r²SCAN on HSE06 geometries run on wurtzite GaN (space group P63mc), Ir on Ga's site, charge 0, spin 1, about Cs symmetry, nucleus: Ga with 4 N at 1.91 to 1.95 Å, 3.25 Å from the atom with the most spin, mean of 2 alike (remark: the isotropic part lacks core polarization; in a test radical the isotropic part was over 25% off the all-electron value) finished: isotropic ⁶⁹Ga hyperfine coupling a = 18.8 MHz, axial ⁶⁹Ga hyperfine coupling b (A∥ = a + 2b) = 1.60 MHz
HSE06 run on gallium monoarsenide, Ti at the Ga position, charge -1, spin 1, about Td symmetry, nucleus: Ga with 4 As at 2.42 to 2.47 Å, 4.03 Å from the atom with the most spin, mean of 12 alike (remark: the isotropic part lacks core polarization) finished: isotropic ⁶⁹Ga hyperfine coupling a = 51.2 MHz, axial ⁶⁹Ga hyperfine coupling b (A∥ = a + 2b) = 1.12 MHz
HSE06 run on beta-Ga2O3 (space group C2/m), C on O's site next to Cl on O's site, charge 0, spin 1/2, on the O site with 3 Ga at a mean 1.91 Å and the O site with 4 Ga at a mean 2.01 Å, about Cs symmetry, nucleus: Ga with 5 O at 1.91 to 2.09 Å and 1 C at 2.19 Å, 2.19 Å from the atom with the most spin (remark: this charge is never the stable one; the isotropic part lacks core polarization) finished: isotropic ⁶⁹Ga hyperfine coupling a = 364 MHz, axial ⁶⁹Ga hyperfine coupling b (A∥ = a + 2b) = 34.9 MHz